DFT results

Cl-passivated Si(001)-(2×1) with +3.0% biaxial in-plane strain, reaction H2(g) + Cl* → H* + HCl(g) (exchange with a surface group; the two bonds swap partners) at a surface Si atom, 2.51 nm² cell / RPBE//r2SCAN+rVV10 (remark: not checked against measurements) / activation energy from the adsorbed state: 2.20 eV / transition state energy with respect to the isolated reactants: 2.22 eV / Eb,rev referenced to the adsorbed products: 1.64 eV